DFT results

| Compound | Symmetry | Case | Functional | Remark | Result |
|---|---|---|---|---|---|
| IrSi | Pnma | substitutional Sb on the Si site | DFT (r2SCAN) | - | Bader charge of Sb 0.79 e; magnetic moment of Sb 0 μB; relaxation volume 9.3 Å³; shortest Sb-Ir distance 2.57 Å; shortest Sb-Si distance 2.84 Å |
| an extra Sb atom in amorphous AlN | - | charge -1, mean over cells' lowest sites | DFT (r2SCAN) | a learned potential made the glass | Bader charge of Sb -0.91 e; net spin moment 0.0 μB |
| RhSi | Pnma | vacancy-assisted Sb migration, on Si's site, paired with a vacancy of Si, axes b < a < c | DFT (r2SCAN) | - | Bader charge of Sb (in the lowest state) 0.55 e; magnetic moment of Sb (in the lowest state) 0 μB; relaxation volume (in the lowest state) 5.0 Å³; shortest Sb-Rh distance (in the lowest state) 2.51 Å; shortest Sb-Si distance (in the lowest state) 2.70 Å |
| zinc-blende GaSb | F-43m | Ga on Sb's site next to interstitial H, charge -1 | DFT (r2SCAN) | - | Bader charge of Sb (mean over 3 atoms 4.7 Å from the defect's centre) -0.33 e |